| compound | space group | case | functional | remark | result |
|---|---|---|---|---|---|
| SbAsSe4 | No. 8 | - | r2SCAN+D3(BJ) | - | reciprocal of the direction-averaged inverse hole effective mass 0.261 mₑ; energy relative to the composition-weighted average of AsSe2 and SbSe2 in their C2/m forms 8.823 meV atom⁻¹ |
| BaSrLaTaO6 | No. 8 | - | DFT-PBEsol | doubtful | reciprocal of the direction-averaged inverse hole effective mass 3.202 mₑ |
| ordered Mg0.25Hg0.25Zn0.5Se0.75S0.25 | No. 8 | - | DFT-PBEsol | - | reciprocal of the direction-averaged inverse hole effective mass 0.301 mₑ; Hill shear modulus 20.02 GPa; VRH-averaged elastic modulus E 53.83 GPa; largest normal-mode wavenumber at the simulation cell's Brillouin-zone center 349.4 cm^-1; energy relative to the composition-weighted average of MgHgZn2Se4 and MgHgZn2S4 in their Cm forms -9.505 meV atom⁻¹; Poisson's ratio (Hill) 0.344 |
| ZrSSe | Pmn21 | sheet, 5 layers | DFT (LDA) | - | reciprocal of the direction-averaged inverse hole effective mass 0.181 mₑ |
| ScIn3Ga4O12 | C2/m | - | DFT-r2SCAN | doubtful | reciprocal of the direction-averaged inverse hole effective mass 3.178 mₑ |
| ordered CsBa0.5Sr0.5TeF | No. 99 | - | DFT-HSE06 | doubtful | reciprocal of the direction-averaged inverse hole effective mass 1.382 mₑ |
| MnHfF6 | No. 148 | - | DFT-PBEsol | doubtful | reciprocal of the direction-averaged inverse hole effective mass 1.771 mₑ |
| SrYAuS3 | No. 11 | - | DFT-r2SCAN | doubtful | reciprocal of the direction-averaged inverse hole effective mass 0.685 mₑ |
| AlGaSi2O6 | P31m | - | DFT-HSE06 | - | reciprocal of the direction-averaged inverse hole effective mass 0.707 mₑ; energy relative to the composition-weighted average of GaSiO3 and AlSiO3 in their P-31m forms -17.82 meV atom⁻¹ |
| Ti2Ni2AlBi | No. 122 | - | DFT (LDA) | doubtful | reciprocal of the direction-averaged inverse hole effective mass 1.254 mₑ |
| Bi3SbS2Te4 | No. 6 | - | r2SCAN+D3(BJ) | - | reciprocal of the direction-averaged inverse hole effective mass 0.206 mₑ |
| Mg2CoBr6 | No. 162 | 2D form, 2-layer stack | r2SCAN+rVV10 | - | reciprocal of the direction-averaged inverse hole effective mass 2.385 mₑ; max. atomic spin moment ms 2.595 μ_B |
| 4H-CdBr2 | - | 2D form, 2-layer stack | r2SCAN+D3(BJ) | doubtful | reciprocal of the direction-averaged inverse hole effective mass 0.946 mₑ |
| In2MnTeO8 | No. 65 | - | DFT-PBEsol | doubtful: the gap is so narrow that the bands may be inverted | reciprocal of the direction-averaged inverse hole effective mass 4.636 mₑ |
| ordered KScTe0.5Se0.5S | No. 8 | - | DFT-r2SCAN | - | reciprocal of the direction-averaged inverse hole effective mass 0.398 mₑ; Hill shear modulus 26.98 GPa; VRH-averaged elastic modulus E 66.82 GPa; energy relative to the composition-weighted average of KScTeS and KScSeS in their C2/m forms 4.991 meV atom⁻¹; Poisson's ratio (Hill) 0.238; isotropic aggregate VP 4.739 km s⁻¹ |
| YLu3Zn4P4O4 | No. 6 | - | DFT-r2SCAN | - | reciprocal of the direction-averaged inverse hole effective mass 0.362 mₑ; energy relative to the composition-weighted average of LuZnPO and YZnPO in their R-3m forms 0.520 meV atom⁻¹ |